{"compound": "4H-SiC (P63mc) with Cd on 6.25% of the C sites (3.0×10²¹ cm⁻³)", "system": "periodic array of neutral dopants, site beside 4 Si (hexagonal), at the undoped r2SCAN lattice, site symmetry 3m, no spin-orbit coupling", "method": "r2SCAN", "remark": "not checked against measurements; the structure may be peculiar to so small a cell; another form is close in energy, and other methods may prefer it", "computed band center of the second-lowest in-gap dopant band relative to E_VBM [eV]": 2.19, "computed bottom of the second-lowest impurity band in the gap above the valence band edge [eV]": 1.82, "computed second-lowest in-gap impurity-band top, E − E_VBM [eV]": 2.43, "occupation of the second-lowest in-gap impurity band [%]": 99, "Cd site projection of the second-lowest in-gap defect band [%]": 29, "share of the second-lowest impurity band in the gap residing on Cd's neighboring atoms [%]": 28}